Calculated properties

Within HSE06, Cu₂AlBS₄ [I4̄, tetragonal] (+1.6% biaxial strain parallel to (001)) (remark: without LO-TO splitting) is found to have a top zone-centre optical mode of 633 1/cm.
Within PET-MAD-S 1.6 (machine-learned potential), ScAuAg [I4mm, tetragonal] (remark: without LO-TO splitting) is found to have a top zone-centre optical mode of 218 1/cm.
Within PET-OMAD-S (machine-learned potential), Zr₃Pt₃Ge₂C [I4̄m2, tetragonal] (remark: without LO-TO splitting) is found to have a top zone-centre optical mode of 253 1/cm.
Ti₂WRh₃ [P4/mmm, tetragonal] was studied in PBEsol (remark: without LO-TO splitting), where its top zone-centre optical mode equals 272 1/cm.
CaMo₂O₅ [Pmmn, orthorhombic] (at the lattice parameters of CaV₂O₅) was studied in r²SCAN (remark: without LO-TO splitting), where its top zone-centre optical mode equals 857 1/cm.
NaInSe₂ [P3̄m1, trigonal] ((0001) plane strained biaxially by -3%, remaining dimensions unchanged) was studied in PBEsol (remark: without LO-TO splitting), where its top zone-centre optical mode equals 223 1/cm.
Within HSE06, Na3InI2Cl4 [P-1] (remark: without LO-TO splitting) is found to have a top zone-centre optical mode of 227 1/cm.
TiTaZn₄ [P4/mmm, tetragonal] was studied in HSE06 (remark: without LO-TO splitting), where its top zone-centre optical mode equals 244 1/cm.
Within PET-OMAD-S (machine-learned potential), TiSn [P6₃/mmc, hexagonal] (at the lattice parameters of TiGe) (remark: without LO-TO splitting) is found to have a top zone-centre optical mode of 378 1/cm.
Within PBEsol, Ag₃Cd [Pm3̄m, cubic] (at the lattice parameters of Ag₃In) (remark: without LO-TO splitting) is found to have a top zone-centre optical mode of 153 1/cm.
SnGe₈Pb₃ [Pmm2, orthorhombic] (at a pressure of 1 GPa) was studied in r²SCAN (remark: without LO-TO splitting), where its top zone-centre optical mode equals 259 1/cm.
Pd₅ZnP [P4/mmm, tetragonal] was studied in PBEsol (remark: without LO-TO splitting), where its top zone-centre optical mode equals 331 1/cm.